Computed values

At the PET-OMAD-S (machine-learned potential) level, ordered Sn₀.₂₅Ge₀.₅Si₀.₂₅O₂ (C2/m, no. 12) shows a Hill shear modulus of 127.1 GPa, an E_VRH of 320.7 GPa, a ν_VRH of 0.262, a polycrystalline longitudinal sound velocity of 8.077 km s⁻¹, a polycrystalline transverse sound velocity of 4.588 km s⁻¹ and a Debye characteristic temperature from elastic data of 713.8 K. At the EAM (force field) level, Fe₇Pt₂ (P3̄1m, no. 162) (remark: doubtful: the cell is unstable against strain in DFT) shows a Hill shear modulus of 32.92 GPa, an E_VRH of 91.84 GPa, a second-order elastic constant C11 of 243.4 GPa, a second-order elastic constant C12 of 124.2 GPa, a second-order elastic constant C13 of 82.43 GPa and a second-order elastic constant C33 of 250.0 GPa. At the PET-OMat-S (machine-learned potential) level, Rb₂CsP (Fm3̄m, no. 225) shows a Hill shear modulus of 4.86 GPa, an E_VRH of 12.96 GPa, a second-order elastic constant C11 of 17.14 GPa, a second-order elastic constant C12 of 10.73 GPa, a second-order elastic constant C44 of 6.43 GPa and a ν_VRH of 0.332. At the MACE-MPA-0 (machine-learned potential) level, CaH4O2BrCl (Imm2) shows a Hill shear modulus of 5.39 GPa, an E_VRH of 14.87 GPa, a ν_VRH of 0.379, a polycrystalline longitudinal sound velocity of 3.817 km s⁻¹, a polycrystalline transverse sound velocity of 1.685 km s⁻¹ and a Debye characteristic temperature from elastic data of 213.7 K. According to PET-OMAD-S (machine-learned potential), ordered Cs₀.₅Rb₀.₅Te₀.₅Se₀.₅ (P3m1, no. 156) has a Hill shear modulus of 7.07 GPa, an E_VRH of 18.03 GPa, a second-order elastic constant C11 of 26.81 GPa, a second-order elastic constant C12 of 13.96 GPa, a second-order elastic constant C13 of 5.98 GPa and a second-order elastic constant C33 of 19.06 GPa. According to PET-OMAD-S (machine-learned potential), MgSO₄ (Pmn2₁, no. 31) has a Hill shear modulus of 45.84 GPa, an E_VRH of 114.7 GPa, a total-energy difference E − E_Cmcm of 29.62 meV/atom, a ν_VRH of 0.251, a polycrystalline longitudinal sound velocity of 6.671 km s⁻¹ and a polycrystalline transverse sound velocity of 3.848 km s⁻¹. At the PET-OMat-S (machine-learned potential) level, Sn₂CdFeSbAs₃ (Cm, no. 8) (remark: not the ground state) shows a Hill shear modulus of 15.68 GPa, an E_VRH of 41.99 GPa, a ν_VRH of 0.339, a polycrystalline longitudinal sound velocity of 3.444 km s⁻¹, a polycrystalline transverse sound velocity of 1.698 km s⁻¹ and a Debye characteristic temperature from elastic data of 185.4 K. According to PET-OMAD-S+D3(BJ) (machine-learned potential), BaMgHfSe4 (P4/nbm) has a Hill shear modulus of 11.18 GPa, an E_VRH of 29.64 GPa, a second-order elastic constant C11 of 56.09 GPa, a second-order elastic constant C12 of 8.48 GPa, a second-order elastic constant C13 of 13.42 GPa and a second-order elastic constant C33 of 75.43 GPa. At the rVV10 level, SnPb₅S₅Te (P3m1, no. 156) shows a Hill shear modulus of 17.55 GPa, an E_VRH of 44.97 GPa, a second-order elastic constant C11 of 59.50 GPa, a second-order elastic constant C12 of 28.58 GPa, a second-order elastic constant C13 of 22.06 GPa and a second-order elastic constant C33 of 47.51 GPa. According to PET-MAD-S 1.6 (machine-learned potential), Rb2AsF5 (I4mm) has a Hill shear modulus of 10.29 GPa, an E_VRH of 26.52 GPa, a second-order elastic constant C11 of 34.62 GPa, a second-order elastic constant C12 of 14.25 GPa, a second-order elastic constant C13 of 13.94 GPa and a second-order elastic constant C33 of 34.76 GPa. According to PBEsol, ordered Rb₀.₅Li₀.₅F (Cmcm, no. 63) has a Hill shear modulus of 20.63 GPa, an E_VRH of 52.47 GPa, a ν_VRH of 0.272, a polycrystalline longitudinal sound velocity of 4.285 km s⁻¹ and a polycrystalline transverse sound velocity of 2.399 km s⁻¹. According to PET-OMAD-S (machine-learned potential), ordered Cs₀.₅K₀.₅SbS₀.₅Se₁.₅ (P1, no. 1) has a Hill shear modulus of 6.90 GPa, an E_VRH of 17.42 GPa, a highest zone-center phonon frequency of the computed cell of 313.0 1/cm, a K₂Sb₂SSe₃–Cs₂Sb₂SSe₃ mixing energy (P1 endmembers as reference) of 18.39 meV/atom, a ν_VRH of 0.263 and a polycrystalline longitudinal sound velocity of 2.319 km s⁻¹. At the PET-OMat-S (machine-learned potential) level, Sc₄S₃O₃ (C2, no. 5) shows a Hill shear modulus of 45.01 GPa, an E_VRH of 115.9 GPa, a ν_VRH of 0.288, a polycrystalline longitudinal sound velocity of 6.992 km s⁻¹, a polycrystalline transverse sound velocity of 3.818 km s⁻¹ and a Debye characteristic temperature from elastic data of 489.0 K. According to Stillinger-Weber (force field), ordered Cd₀.₈Zn₀.₂Se (I4̄m2, no. 119) has a Hill shear modulus of 30.36 GPa, an E_VRH of 77.10 GPa, a second-order elastic constant C11 of 102.8 GPa, a second-order elastic constant C12 of 28.24 GPa, a second-order elastic constant C13 of 38.24 GPa and a second-order elastic constant C33 of 87.36 GPa. At the PBEsol level, ordered Mo₀.₅W₀.₅Se₃ (C2/m, no. 12) shows a Hill shear modulus of 63.61 GPa, an E_VRH of 155.2 GPa, a highest zone-center phonon frequency of the computed cell of 270.8 1/cm, a WSe₃–MoSe₃ mixing energy (Im3̄ endmembers as reference) of 0.293 meV/atom, a ν_VRH of 0.220 and a polycrystalline longitudinal sound velocity of 4.928 km s⁻¹. According to LDA, HgAg₂SiTe₄ (I4̄2m, no. 121) has a Hill shear modulus of 15.59 GPa, an E_VRH of 42.56 GPa, a second-order elastic constant C11 of 65.66 GPa, a second-order elastic constant C12 of 44.89 GPa, a second-order elastic constant C13 of 47.15 GPa and a second-order elastic constant C33 of 64.56 GPa. According to PET-OMAD-S (machine-learned potential), CaMg5Bi4 (P-3m1) has a Hill shear modulus of 20.27 GPa, an E_VRH of 51.82 GPa, a second-order elastic constant C11 of 68.86 GPa, a second-order elastic constant C12 of 31.42 GPa, a second-order elastic constant C13 of 21.46 GPa and a second-order elastic constant C33 of 64.90 GPa. At the PET-OMat-S (machine-learned potential) level, ordered MgZn₀.₇₅Cd₀.₂₅In (P4̄3m, no. 215) shows a Hill shear modulus of 17.82 GPa, an E_VRH of 46.94 GPa, a highest zone-center phonon frequency of the computed cell of 205.8 1/cm, a MgZnIn–MgCdIn mixing energy (F4̄3m endmembers as reference) of 3.055 meV/atom, a ν_VRH of 0.317 and a polycrystalline longitudinal sound velocity of 3.598 km s⁻¹. At the PET-OMAD-S (machine-learned potential) level, SnIn₇Pt₄ (P4̄3m, no. 215) shows a Hill shear modulus of 26.73 GPa, an E_VRH of 73.52 GPa, a highest zone-center phonon frequency of the computed cell of 169.6 1/cm, a PtSn₂–PtIn₂ mixing energy (Fm3̄m endmembers as reference) of -12.24 meV/atom, a ν_VRH of 0.375 and a polycrystalline longitudinal sound velocity of 3.503 km s⁻¹. According to SevenNet-l3i5 (machine-learned potential), Bi₂AgRuO₆ (R3, no. 146) has a Hill shear modulus of 16.98 GPa, an E_VRH of 46.80 GPa, a second-order elastic constant C11 of 125.3 GPa, a second-order elastic constant C12 of 103.2 GPa, a second-order elastic constant C13 of 41.71 GPa and a second-order elastic constant C33 of 54.73 GPa. At the PET-OMat-S (machine-learned potential) level, AlScCu₂S₄ (I4̄2m, no. 121) shows a Hill shear modulus of 21.57 GPa, an E_VRH of 59.16 GPa, a second-order elastic constant C11 of 100.1 GPa, a second-order elastic constant C12 of 76.98 GPa, a second-order elastic constant C13 of 63.35 GPa and a second-order elastic constant C33 of 87.28 GPa. At the PBEsol level, SnCu₂MgTeSe₃ (Cm, no. 8) shows a Hill shear modulus of 19.57 GPa, an E_VRH of 52.69 GPa, a ν_VRH of 0.346, a polycrystalline longitudinal sound velocity of 3.969 km s⁻¹, a polycrystalline transverse sound velocity of 1.925 km s⁻¹ and a Debye characteristic temperature from elastic data of 220.4 K. At the PET-OMat-S (machine-learned potential) level, In2Al5As4Bi3 (R3m) shows a Hill shear modulus of 21.07 GPa, an E_VRH of 54.85 GPa, a second-order elastic constant C11 of 73.30 GPa, a second-order elastic constant C12 of 27.73 GPa, a second-order elastic constant C13 of 32.37 GPa and a second-order elastic constant C33 of 84.93 GPa. According to PET-OMat-S (machine-learned potential), CuLiTe (F4̄3m, no. 216) has a Hill shear modulus of 19.22 GPa, an E_VRH of 50.70 GPa, a second-order elastic constant C11 of 63.41 GPa, a second-order elastic constant C12 of 38.34 GPa, a second-order elastic constant C44 of 25.60 GPa and a ν_VRH of 0.319. At the PET-MAD-S 1.6+D3(BJ) (machine-learned potential) level, CaSrPBr (R3m, no. 160) shows a Hill shear modulus of 21.30 GPa, an E_VRH of 53.26 GPa, a second-order elastic constant C11 of 69.37 GPa, a second-order elastic constant C12 of 21.95 GPa, a second-order elastic constant C13 of 22.36 GPa and a second-order elastic constant C33 of 50.94 GPa. According to PET-OMAD-S+D3(BJ) (machine-learned potential), AlLiI₄ (I4̄, no. 82) has a Hill shear modulus of 5.37 GPa, an E_VRH of 14.05 GPa, a second-order elastic constant C11 of 16.44 GPa, a second-order elastic constant C12 of 7.53 GPa, a second-order elastic constant C13 of 11.83 GPa and a second-order elastic constant C33 of 17.68 GPa. At the PET-MAD-S 1.6 (machine-learned potential) level, ZrYAs (P4/nmm, no. 129) shows a Hill shear modulus of 46.33 GPa, an E_VRH of 115.7 GPa, a second-order elastic constant C11 of 113.4 GPa, a second-order elastic constant C12 of 73.08 GPa, a second-order elastic constant C13 of 38.91 GPa and a second-order elastic constant C33 of 160.4 GPa. At the PET-OMat-S (machine-learned potential) level, AgAuZrMg (F4̄3m, no. 216) shows a Hill shear modulus of 30.58 GPa, an E_VRH of 83.07 GPa, a second-order elastic constant C11 of 119.5 GPa, a second-order elastic constant C12 of 86.74 GPa, a second-order elastic constant C44 of 46.44 GPa and a ν_VRH of 0.358. According to PBEsol, Sn₂HfBa₃O₉ (P3̄m1, no. 164) has a Hill shear modulus of 99.01 GPa, an E_VRH of 246.2 GPa, a second-order elastic constant C11 of 290.4 GPa, a second-order elastic constant C12 of 92.64 GPa, a second-order elastic constant C13 of 96.58 GPa and a second-order elastic constant C33 of 284.5 GPa. According to MACE-MPA-0 (machine-learned potential), PbB₂HfS₆ (R3̄, no. 148) has a Hill shear modulus of 22.50 GPa, an E_VRH of 59.52 GPa, a second-order elastic constant C11 of 104.6 GPa, a second-order elastic constant C12 of 46.50 GPa, a second-order elastic constant C13 of 37.79 GPa and a second-order elastic constant C33 of 66.08 GPa. According to PET-OMat-S (machine-learned potential), InHf₂N (P6₃/mmc, no. 194) has a Hill shear modulus of 81.09 GPa, an E_VRH of 203.8 GPa, a second-order elastic constant C11 of 248.6 GPa, a second-order elastic constant C12 of 79.48 GPa, a second-order elastic constant C13 of 95.99 GPa and a second-order elastic constant C33 of 218.2 GPa. According to PET-OMAD-S (machine-learned potential), Ga₃Ag₂Ca (P6/mmm, no. 191) has a Hill shear modulus of 32.98 GPa, an E_VRH of 85.25 GPa, a second-order elastic constant C11 of 108.3 GPa, a second-order elastic constant C12 of 41.57 GPa, a second-order elastic constant C13 of 44.02 GPa and a second-order elastic constant C33 of 146.7 GPa.